Calculated properties

* splitting of a free, rearranged SbHBr2⁺ ion into neutral SbBr2 and a singly charged hydrogen cation: ωB97M-V//ωB97X-D3(BJ) (remark: not checked against measurements) dissociation energy at 0 K 7.00 eV
* orthorhombic molybdenum hexafluoride: optB88-vdW//rev-vdW-DF2 (remark: not checked against measurements; has imaginary modes) harmonic enthalpy of formation at 298 K (from solid Mo and F2 gas at 1 bar) -2.630 eV/atom
* gas-phase dissociative ionization e⁻ + MoCl5(NHMe) → MoCl5 + NHMe⁺ (rearranged) + 2 e⁻: r2SCAN-D4//ωB97X-D3(BJ) (remark: not checked against measurements) thermochemical threshold energy at 0 K 7.79 eV
* Si (silicon) (No. 227), ordered alloy with B substituting for 1 of 8 Si atoms, neutral Si7B supercell, space group P-43m, uniaxial tension along [111], all other stress components relaxed: DFT-r2SCAN (remark: on a coarse k-mesh that may miss the band edges) band gap (from the highest filled to the lowest empty level, so zero if the guest adds carriers, at r2SCAN's highest stress) 0.00 eV